Simulation summary

## clean β-Ga2O3(010) surface, surface O atom (bonded to H and 2 Ga; 0.1 Å below the adsorbate-free surface's top heavy atom) beside reacted H2S (split into SH (on Ga) and H (on O)), at a coverage of 0.73/nm²
r2SCAN ΔSCF on r2SCAN+rVV10 geometries results
remark: its lab check passed, but had no case like this; the surface is metastable, as it has a lower form; other products may be lower
core-level O 1s binding energy (from the vacuum level of the adsorbate-free surface, calibrated to one measured line): 538.53 eV
core-level O 1s binding-energy shift (relative to the substrate's own line): 2.18 eV
initial-state part of the O 1s shift (relative to the substrate's own line): 1.33 eV
final-state (screening) part of the O 1s shift (relative to the substrate's own line): 0.85 eV

## Ta2O5 (amorphous, 4.7 surface OH per nm²), surface O atom (bonded to H and Ta, and to Ti of the adsorbate; 1.1 Å below the adsorbate-free surface's top heavy atom) beside the adsorbed product of the step O-Ti(NMe2)3* + H2O → O-Ti(NMe2)2(OH)* + HNMe2 (earlier: Ti(NMe2)4 binds at O-H and loses NMe2 as HNMe2), at a coverage of 0.79/nm²
r2SCAN ΔSCF on r2SCAN+rVV10 geometries results
remark: its lab check passed, but had no case like this; one small patch, and a learned potential made the glass; the surface is metastable, as it has a lower form; the product may have lower forms
core-level O 1s binding energy (from the vacuum level of the adsorbate-free surface, calibrated to one measured line): 536.38 eV
core-level O 1s binding-energy shift (relative to the substrate's own line): 1.14 eV
initial-state part of the O 1s shift (relative to the substrate's own line): 0.16 eV
final-state (screening) part of the O 1s shift (relative to the substrate's own line): 0.98 eV

## α-cristobalite SiO2(101) surface with 4.9 single silanol groups per nm², surface O atom (bonded to H and Si, and to Ga of the adsorbate; donating an H bond to O; 0.1 Å below the adsorbate-free surface's top heavy atom) beside the adsorbed product of the step O-GaMe2* + O3 → O-GaMe(OOOMe)* (earlier: GaMe3 binds at O-H and loses Me as CH4), at a coverage of 0.61/nm²
r2SCAN ΔSCF on r2SCAN+rVV10 geometries results
remark: its lab check passed, but had no case like this; the product may have lower forms
core-level O 1s binding energy (from the vacuum level of the adsorbate-free surface, calibrated to one measured line): 539.43 eV
core-level O 1s binding-energy shift (relative to the substrate's own line): 1.45 eV
initial-state part of the O 1s shift (relative to the substrate's own line): 1.33 eV
final-state (screening) part of the O 1s shift (relative to the substrate's own line): 0.12 eV

## MgO(100) (clean surface), surface O atom (bonded to 4 Mg, and to Mo of the adsorbate; 0.5 Å above the adsorbate-free surface's top heavy atom) beside intact adsorbed MoF6, at a coverage of 0.71/nm²
r2SCAN ΔSCF on r2SCAN+rVV10 geometries results
remark: its lab check passed, but had no case like this; a bond of the surface opens; less sure, as electrons probably drifted into a level that the hole pulls down
core-level O 1s binding energy (from the vacuum level of the adsorbate-free surface, calibrated to one measured line): 535.40 eV
core-level O 1s binding-energy shift (relative to the substrate's own line): 1.53 eV
final-state (screening) part of the O 1s shift (relative to the substrate's own line): -0.76 eV

## (0001)-oriented hexagonal La2O3 with a hydroxylated surface carrying 10.0 OH sites per nm², O atom (bonded to C, and to La of the surface; accepting an H bond from O) of intact adsorbed HCOOH, at a coverage of 0.83/nm²
r2SCAN ΔSCF on r2SCAN+rVV10 geometries results
remark: its lab check passed, but had no case like this; one of several forms of this termination; the surface is metastable, as it has a lower form; at best metastable, as a reacted form is lower; a bond of the surface opens; a little less sure, as it converged slowly
core-level O 1s binding energy (from the vacuum level of the adsorbate-free surface, calibrated to one measured line): 534.45 eV

## hydroxylated (0001) surface of wurtzite ZnO with 5.6 bridging OH groups per nm², surface O atom (bonded to Zn, and to B of the adsorbate; accepting an H bond from O; 0.5 Å above the adsorbate-free surface's top heavy atom) beside intact adsorbed BCl3, at a coverage of 0.92/nm²
PBEsol ΔSCF on r2SCAN+rVV10 geometries results
remark: its lab check passed, but had no case like this; the slab has an unscreened polarization field; the slab's own field lowers the top's lines by roughly 0.2 eV against the substrate's; at best metastable, as a reacted form is lower; a bond of the surface opens
core-level O 1s binding energy (from the vacuum level of the adsorbate-free surface, calibrated to one measured line): 533.79 eV
core-level O 1s binding-energy shift (relative to the substrate's own line): 0.26 eV

## hydroxylated (-111) face of monoclinic-phase ZrO2 bearing 4.5 bridging OH groups per square nanometer, surface O atom (bonded to Zr, and to Ta of the adsorbate; accepting an H bond from O; 0.3 Å above the adsorbate-free surface's top heavy atom) beside the adsorbed product of the step O-H* + Ta(NtBu)(NEt2)3 → O-Ta(NtBu)(NEt2)2* + HNEt2, at a coverage of 0.75/nm²
PBEsol ΔSCF on r2SCAN+rVV10 geometries results
remark: its lab check passed, but had no case like this; the product may have lower forms
core-level O 1s binding energy (from the vacuum level of the adsorbate-free surface, calibrated to one measured line): 534.61 eV
core-level O 1s binding-energy shift (relative to the substrate's own line): -0.22 eV

## pristine tantalum (110) substrate, O atom (bonded to C, and to 3 Ta of the surface; one of 4 alike) of intact adsorbed Mo(CO)6, at a coverage of 0.81/nm²
r2SCAN ΔSCF on r2SCAN+rVV10 geometries results
remark: its lab check passed, but had no case like this
core-level O 1s binding energy (from the Fermi level, calibrated to one measured line): 532.19 eV

## bare monoclinic HfO2(001), O atom (bonded to C, and to Hf of the surface) of intact adsorbed Mo(CO)6, coverage 0.95 per nm²
r2SCAN ΔSCF on r2SCAN+rVV10 geometries results
remark: its lab check passed, but had no case like this; the surface is metastable, as it has a lower form; a bond of the surface opens
core-level O 1s binding energy (from the vacuum level of the adsorbate-free surface, calibrated to one measured line): 538.53 eV
core-level O 1s binding-energy shift (relative to the substrate's own line): 2.49 eV
initial-state part of the O 1s shift (relative to the substrate's own line): 2.12 eV
final-state (screening) part of the O 1s shift (relative to the substrate's own line): 0.37 eV

## bare NiSi(010), in the setting Pnma, whose b is the shortest axis, O atom (bonded to C and Ti) of intact adsorbed Ti(OMe)4, coverage 0.89 per nm²
r2SCAN ΔSCF on r2SCAN+rVV10 geometries results
remark: its lab check passed, but had no case like this; the thin slab distorts; the surface is metastable, as it has a lower form; partly dissociated, with a bond stretched by over 18%
core-level O 1s binding energy (from the Fermi level, calibrated to one measured line): 531.88 eV

## OH-terminated anatase TiO2(001) (4.7 terminal OH nm⁻²), surface O atom (bonded to Ti; accepting an H bond from O; 0.4 Å below the adsorbate-free surface's top heavy atom) beside reacted Ti(NMe2)4 (turned into C8H25N4Ti (with H from the slab, on O)), at a coverage of 0.78/nm²
r2SCAN ΔSCF on r2SCAN+rVV10 geometries results
remark: its lab check passed, but had no case like this; the real surface's full reconstruction is left out; other products may be lower
core-level O 1s binding energy (from the vacuum level of the adsorbate-free surface, calibrated to one measured line): 535.03 eV
core-level O 1s binding-energy shift (relative to the substrate's own line): -0.62 eV
initial-state part of the O 1s shift (relative to the substrate's own line): -0.92 eV
final-state (screening) part of the O 1s shift (relative to the substrate's own line): 0.30 eV

## bare bixbyite Y2O3(111), surface O atom (bonded to 3 Y, and to Mo of the adsorbate; 0.4 Å above the adsorbate-free surface's top heavy atom) beside reacted MoF6 (split into F5Mo (on O and Y) and F (on Y)), coverage 0.52 per nm²
r2SCAN ΔSCF on r2SCAN+rVV10 geometries results
remark: its lab check passed, but had no case like this; other products may be lower; less sure, as electrons probably drifted into a level that the hole pulls down
core-level O 1s binding energy (from the vacuum level of the adsorbate-free surface, calibrated to one measured line): 536.53 eV
core-level O 1s binding-energy shift (relative to the substrate's own line): 2.72 eV
final-state (screening) part of the O 1s shift (relative to the substrate's own line): -0.19 eV